DFT results

compound; system; functional; remark; shortest Ru–Ru bond length [Å]; length of the longest ruthenium–ruthenium bond [Å]; Ru–W bond length to the adsorbate [Å]
bare Ru(0001); "surface Ru atom (bonded to 9 Ru, and to W of the adsorbate; 0.1 Å below the adsorbate-free surface's top heavy atom) beside intact adsorbed W(NtBu)2(NMe2)2, coverage 0.63 per nm²"; r²SCAN+rVV10; "partly dissociated, with a bond stretched by over 18%; at best metastable, as a reacted form is lower"; 2.55; 2.79; 2.35